Simulation summary

Al4PAsSb2 (Amm2, no. 38) was studied in DFT-LDA, where its CBM effective mass equals 0.17 mₑ.
TeSeO4 (Pmc21, no. 26) was studied in HSE06+D3(BJ), where its CBM effective mass equals 0.86 mₑ.
Within HSE06 hybrid DFT, Zn6Te5O (Pm, no. 6) is found to have a CBM effective mass of 0.12 mₑ.
Within r2SCAN meta-GGA, CoSnCl4F2 (P-1, no. 2) (remark: doubtful) is found to have a CBM effective mass of 3.66 mₑ.
Within PBEsol+D3(BJ), Ba3Zn2O5 (Immm) (remark: doubtful: the gap is so narrow that the bands may be inverted) is found to have a CBM effective mass of 0.38 mₑ.
RbKCdS2 (I-4m2) was studied in GGA-PBEsol, where its CBM effective mass equals 0.22 mₑ.
ZnSiN2 (zinc silicon nitride) (R3m, no. 160) was studied in TASK, where its CBM effective mass equals 0.28 mₑ.
Within BEEF-vdW, Pb5S2Se3 (I4/mmm) is found to have a CBM effective mass of 0.16 mₑ.
BaSnTeO6 (P-6c2, no. 188) was studied in r2SCAN meta-GGA, where its CBM effective mass equals 0.47 mₑ.
BaCdPt2O6 (Amm2) was studied in DFT-LDA, where its CBM effective mass equals 1.22 mₑ.
Sr2ZnTe2F2 (P-4m2, no. 115) was studied in r2SCAN meta-GGA, where its CBM effective mass equals 0.26 mₑ.
Within DFT-LDA, BaSiSe3 (C2/m) is found to have a CBM effective mass of 0.73 mₑ.
MgAl2Se4 (I-42m, no. 121) was studied in r2SCAN meta-GGA, where its CBM effective mass equals 0.22 mₑ.
MgAl2GeN4 (I-42m, no. 121) was studied in GGA-PBEsol, where its CBM effective mass equals 0.33 mₑ.
Within GGA-PBEsol, Zr4Rh4BiSb3 (P-43m, no. 215) is found to have a CBM effective mass of 1.66 mₑ.
Within DFT-LDA, ordered AlP0.25As0.75 (Pm, no. 6) (remark: doubtful) is found to have a CBM effective mass of 0.31 mₑ.
CoPS (cobalt phosphosulfide) (Pmn21, no. 31) was studied in HSE06 hybrid DFT (remark: doubtful), where its CBM effective mass equals 0.66 mₑ.
NaSrGaF6 (P312) was studied in GGA-PBEsol, where its CBM effective mass equals 0.56 mₑ.
Within r2SCAN meta-GGA, K2Cs2SSe (P4mm) is found to have a CBM effective mass of 0.38 mₑ.
Pb2CdS2Se (P3m1) was studied in N12 (remark: doubtful), where its CBM effective mass equals 0.18 mₑ.
Within HSE06 hybrid DFT, Ac4N2Te3 (C2/m, no. 12) is found to have a CBM effective mass of 0.47 mₑ.
Within r2SCAN meta-GGA, Zn2HfTiN4 (P2/m, no. 10) is found to have a CBM effective mass of 0.74 mₑ.
BaSrLa4Zn2O10 (I422, no. 97) was studied in r2SCAN meta-GGA, where its CBM effective mass equals 0.91 mₑ.
BGa2As2Sb (P3m1, no. 156) was studied in DFT-LDA, where its CBM effective mass equals 0.12 mₑ.
Ca3SeTe2 (P-3m1) was studied in r2SCAN meta-GGA, where its CBM effective mass equals 0.38 mₑ.
Within BEEF-vdW, MgScNO (Pmma, no. 51) is found to have a CBM effective mass of 0.81 mₑ.
Within r2SCAN meta-GGA, Al3PAs2 (I-4m2, no. 119) (remark: doubtful) is found to have a CBM effective mass of 0.32 mₑ.
In4AlN5 (I-4m2) was studied in DFT-LDA (remark: doubtful: the gap is so narrow that the bands may be inverted), where its CBM effective mass equals 0.05 mₑ.
Within GGA-PBEsol, KRbHgTe (F-43m, no. 216) is found to have a CBM effective mass of 0.35 mₑ.
Cs2TeSOF4 (Cm, no. 8) was studied in r2SCAN meta-GGA, where its CBM effective mass equals 1.05 mₑ.
Mg4VO5 (I4/m, no. 87) was studied in TASK (remark: not the ground state; doubtful), where its CBM effective mass equals 1.14 mₑ.
MgCdZn2Te4 (P-4m2, no. 115) was studied in mBJ, where its CBM effective mass equals 0.18 mₑ.